Calculated properties

Compound & Symmetry & Case & Method & Remark & Result \\
\hline
IrNi5 intermetallic & Amm2, orthorhombic & - & r2SCAN & - & unit-cell parameter a 4.107 Å; b lattice parameter 2.558 Å; unit cell dimension c 12.99 Å; volumetric mass density 11.82 g/cm^3; ⟨dNN⟩ 2.469 Å; mean bond length at the Ni site for 12-fold coordination 2.520 Å \\
Co2Ag3Cu intermetallic & P3m1, trigonal & - & PBEsol & - & unit-cell parameter a 2.689 Å; unit cell dimension c 13.33 Å; volumetric mass density 10.05 g/cm^3; ⟨dNN⟩ 2.619 Å; separation of the closest pair of atoms 2.478 Å \\
niobium titanium molybdenum carbide (Nb2TiMoC4) & I-4m2, tetragonal & Hf substituting for Mo, substituted fraction x = 1/4 & r2SCAN & - & unit-cell parameter a 4.433 Å; unit cell dimension c 8.850 Å; average nearest-neighbor distance at the 6-coordinate dopant site 2.247 Å; atomic volume change ΔΩ/Ω0 1.256 % \\
Rh3Pt12Cu & P4/mmm & Fe substituting for Pt (site 3 of 5), 4.17% Fe & PBEsol & - & unit-cell parameter a 3.865 Å; unit cell dimension c 15.48 Å; average nearest-neighbor distance at the 12-coordinate dopant site 2.713 Å; atomic volume change ΔΩ/Ω0 -0.505 % \\
LiFeSiO4 & Pc, monoclinic & - & r2SCAN & - & unit-cell parameter a 4.966 Å; b lattice parameter 5.541 Å; unit cell dimension c 7.758 Å \\
Ti2Cu3Al intermetallic & P63/mmc, hexagonal & - & r2SCAN & - & unit-cell parameter a 4.944 Å; unit cell dimension c 7.881 Å; volumetric mass density 6.237 g/cm^3; ⟨dNN⟩ 2.558 Å; separation of the closest pair of atoms 2.408 Å \\
CaMgAl & P-62m & - & r2SCAN & doubtful: the k-mesh, or the interpolation on it, may be too coarse & unit-cell parameter a 8.058 Å; unit cell dimension c 4.098 Å \\
cadmium telluride (CdTe) & Pmmn, orthorhombic & Al substituting for Cd (site 2 of 2), substituted fraction x = 1/12 & r2SCAN & - & unit-cell parameter a 4.628 Å; b lattice parameter 14.35 Å; unit cell dimension c 6.816 Å; average nearest-neighbor distance at the 4-coordinate dopant site 2.685 Å; atomic volume change ΔΩ/Ω0 -1.323 % \\